{"compound": "MgPb4S5", "space_group": "R-3m", "system": "-0.5% uniaxial strain along [11-20]", "method": "r²SCAN", "energy relative to the unstrained structure [meV/atom]": 0.136, "uniaxial stress σ (positive in tension) [GPa]": -0.318}
{"compound": "MoS3", "space_group": "Imma", "method": "PBEsol", "reflectance at 589 nm [%]": 41.91, "refractive index n (λ = 589 nm)": 2.288, "k at 589 nm": 2.223, "refractive index n (λ = 193 nm)": 1.846, "k at 193 nm": 1.498}
{"compound": "NaBiTi2O6", "space_group": "P4mm, tetragonal", "method": "BLYP", "remark": "doubtful", "orientationally averaged effective hole mass (harmonic average) [m0]": 1.604}
{"compound": "Hg2Cd2S3Se", "space_group": "P4/mmm, tetragonal", "system": "same cell size and shape as Pb2Cd2S3Se", "method": "HSE06", "theoretical band gap [eV]": 0.00}